Within PET-OMAD-S (machine-learned potential), ordered SrInAs0.25P0.75 [Pm] is found to have a bulk modulus of 44 GPa. Ag2AuCu5 [Immm] was studied in MACE-MPA-0 (machine-learned potential), where its bulk modulus equals 118 GPa. Within PET-OMat-S (machine-learned potential), Fe6IrAl [R-3m] is found to have a bulk modulus of 150 GPa. Within PET-OMat-S (machine-learned potential), Nb4W5Co [P4/mmm] is found to have a bulk modulus of 232 GPa. Within PBEsol, Nb3TiSi2Sn2 [P3m1] is found to have a bulk modulus of 132 GPa. Within MACE-MPA-0 (machine-learned potential), Hf3VNi4 [P4/mmm] is found to have a bulk modulus of 142 GPa. Ti5Ta [P-62m] was studied in EAM (force field), where its bulk modulus equals 109 GPa. LaSiNbO6 [P-31c] was studied in HSE06, where its bulk modulus equals 168 GPa. Within MACE-MPA-0 (machine-learned potential), Zn3InAlSe6 [R3] is found to have a bulk modulus of 42 GPa. ZnTe [R-3m] was studied in rev-vdW-DF2, where its bulk modulus equals 25 GPa. When ZnTe (cubic ZnS type, F-43m) is measured, the bulk modulus is 51 GPa (mean cation polyhedral modulus, equals crystal's by symmetry). Within PET-MAD-S 1.6 (machine-learned potential), La3Au3AsP2H3 [R3] is found to have a bulk modulus of 82 GPa. WCrSi4C6 [P3m1] was studied in SevenNet-0 (machine-learned potential), where its bulk modulus equals 207 GPa.